Simulation summary

(10-10) w-aluminum nitride surface, 8.1 Å thin film by PBE0@PBE => electron affinity 2.46 eV; vs experiment: AlN (P63mc): electron affinity 1.9 eV
(001) lithium aluminum oxide surface (space group P4_12_12), 7.8 Å thin film by revTPSS => electron affinity 2.34 eV
WMo3SSe7 (space group Cm), sheet, 2 layers by r2SCAN+D3(BJ) (remark: doubtful) => electron affinity 4.13 eV
(11-20) Na3Cl2I surface (space group P-3m1), 8.5 Å thin film by vdW-DF2 => electron affinity 2.49 eV
(110) chalcopyrite-type CuPN2 surface, 9.3 Å thin film by r2SCAN meta-GGA => electron affinity 3.90 eV
(11-20) 2H-silicon carbide surface, H-terminated 10.8 Å slab by DFT (PBE) => electron affinity 2.27 eV
SnGeSeTe (space group Pmc2_1), sheet, 1 ML by HSE06@PBE (remark: doubtful) => electron affinity 3.20 eV
gallium(III) nitride, (10-10) film, around 14 angstroms thick, outermost gallium swapped out for indium by DFT (PBE) => electron affinity 4.16 eV
(11-20) hexagonal lanthanum oxysulfide surface (space group P-3m1), 8.1 Å thin film by PBE+D3 => electron affinity 1.61 eV
InAlS3 (space group Cm), sheet, 2 ML by revPBE+D3(BJ) (remark: doubtful) => electron affinity 5.23 eV
Ba2Te3 (space group I41md), (110) surface, 7.0 Å film by HSE06 hybrid DFT => electron affinity 3.21 eV
(100) ordered ZnS0.4Se0.6 surface (space group I-4m2), 8.0 Å thin film by PBE+D3(BJ) => electron affinity 3.81 eV
(11-20) ordered InP0.5As0.5 surface (space group R3m), 6.3 Å thin film by r2SCAN meta-GGA => electron affinity 4.52 eV
wurtzite CdTe (space group P63mc), (10-10) surface, 4.0 Å film by HSE06@PBE => electron affinity 3.45 eV; vs experiment: CdTe (F-43m): electron affinity 4.28 eV (p-type)
(11-20) CuPt-ordered In0.5Ga0.5P surface, 8.0 Å thin film by rSCAN => electron affinity 4.04 eV
BiAuO3 (space group Ama2), (010) surface, 19.8 Å film by DFT-LDA => electron affinity 5.10 eV